{"formula": "Al4P3As", "sg": "Amm2", "case": "neutral As vacancy, under -1% of biaxial strain in the (001) plane, 32-atom cell", "xc": "PBE", "total magnetization of the cell [μ_B]": 0.984, "highest spin moment of any atom [μ_B]": 0.060}
{"formula": "W3Ge2Si4", "sg": "I4/mmm", "case": "neutral Ge vacancy, 36-atom cell, from the pure elements", "xc": "r²SCAN", "remark": "doubtful: it includes the strain energy of another functional's geometry", "ΔE_f [eV]": 1.84}
{"formula": "Ta2VB6", "sg": "R-3m, No. 166", "xc": "PBE", "density of states within about 0.4 eV of the Fermi energy [states/eV per atom]": 0.403}
{"formula": "Ni2Cu", "sg": "I4/mmm", "case": "(100) surface, 3.7 Å film", "xc": "PBEsol", "mean nearest-neighbour (NN) spacing [Å]": 2.351, "film thickness measured between the outermost atomic centers [Å]": 2.484, "minimum nearest-neighbour distance [Å]": 2.250}